{"formula": "a-SiO2 surface at a coverage of 4.1 OH/nm²", "case": "band of the Si-O stretch of OH bonded to Si (mixed with the motion of the slab's own bonds; the lower in wavenumber of 2 such; one mode per cell) at the reacting site before the step O-H* + O-Hf(C5H5)(NMe2)2* → (O)2Hf(C5H5)(NMe2)* + HNMe2 (earlier: HfCp(NMe2)3 binds at O-H and loses NMe2 as HNMe2), simulation cell of 1.5 nm²", "xc": "r2SCAN+rVV10", "remark": "such values missed their lab check in r2SCAN+rVV10; one small patch, and a learned potential made the glass", "harm. freq. [1/cm]": 925, "harmonic freq. (deuterated, H → D) [1/cm]": 923}